formula & space group & system & functional & remark & result \\
\hline
HfNi$_8$ & I4/mmm, No. 139 & - & MS1 & - & density of states within about 0.2 eV of the Fermi level 0.827 states/eV per atom; spin polarisation near the Fermi level -65.09 %; largest spin moment on one atom 0.531 μB \\
Mg3ZnIn2 & P4/mmm & - & mTASK & - & density of states within about 0.2 eV of the Fermi level 0.295 states/eV per atom \\
Pt$_6$Ag$_5$ & C2/m, No. 12 & (100) facet, 22.1 Å thin film & PBEsol & - & density of states within about 0.2 eV of the Fermi level 0.750 states/eV per atom \\
NbCo$_2$Al$_3$ & P4/mmm, No. 123 & (110) facet, 8.0 Å thin film & r²SCAN & - & density of states within about 0.2 eV of the Fermi level 0.791 states/eV per atom \\
Ag$_3$In & I4/mmm, No. 139 & (100) facet, 8.3 Å thin film & v2-sregTM & doubtful & density of states within about 0.2 eV of the Fermi level 0.323 states/eV per atom \\
Pt$_4$AuSn & P2$_1$/m, No. 11 & (001) facet, 6.9 Å thin film & PBEsol & - & density of states within about 0.2 eV of the Fermi level 0.944 states/eV per atom \\
V$_8$Mo & I4/mmm, No. 139 & (101) facet, 5.6 Å thin film & N12 & - & density of states within about 0.2 eV of the Fermi level 1.549 states/eV per atom \\
Zr$_4$CoGa & P4/mcc, No. 124 & (101) facet, 8.3 Å thin film & r²SCAN+rVV10 & - & density of states within about 0.2 eV of the Fermi level 1.160 states/eV per atom \\
TiTa2Mo & Immm & (010) surface, 9.2 Å film & LDA & - & density of states within about 0.2 eV of the Fermi level 1.108 states/eV per atom \\
La$_3$RhSe$_2$ & - & (001)-oriented film, ≈9-Å-thick layer with the outermost Se substituted by Te, indices in the ordered crystal's lattice basis & LDA & - & density of states within about 0.2 eV of the Fermi level 0.959 states/eV per atom \\
Ti$_6$C$_5$ & - & (110)-oriented film, thickness of about 9 Å, with substitution of the outermost Ti by Hf & HISS & - & density of states within about 0.2 eV of the Fermi level 0.342 states/eV per atom \\
hexagonal close-packed Sn & - & (0001) facet, 16.0 Å thin film & HSE12 & - & density of states within about 0.2 eV of the Fermi level 0.515 states/eV per atom \\